DFT results

Hf2Al4C5 (space group No. 166) was studied in r²SCAN, where its net spin moment equals 0.0 μ_B/atom.

potassium hexafluoroosmate(V) (space group No. 148) was studied in PBE0 (remark: the magnetic order is undecided), where its max. atomic moment equals 1.46 μ_B, its magnetisation μ0M equals 0.00 T and its ferromagnetic stabilization energy relative to the lowest competing magnetic order equals -1 meV per magnetic atom.